ScSe2Y in R-3m, no. 166, S dopant on a Se site (SSe), substitution level 1/14
functional: DFT (r2SCAN)
cell parameter a: 3.964 Å
lattice parameter c: 19.38 Å
⟨d⟩ from the doped site to its 6 NNs: 2.591 Å
change in average atomic volume: -0.619 %

Bi2SbSr4 in I-42d, no. 122, Sn dopant on a Sb site (SnSb), substitution level 1/4
functional: DFT (r2SCAN)
cell parameter a: 10.15 Å
lattice parameter c: 10.10 Å
⟨d⟩ from the doped site to its 8 NNs: 3.616 Å
change in average atomic volume: 0.597 %

Rb4SSe in P4/mmm, no. 123
functional: DFT (r2SCAN)
cell parameter a: 5.589 Å
lattice parameter c: 7.920 Å

cinnabar-type HgSe in P3221
functional: DFT (r2SCAN)
cell parameter a: 4.418 Å
lattice parameter c: 9.907 Å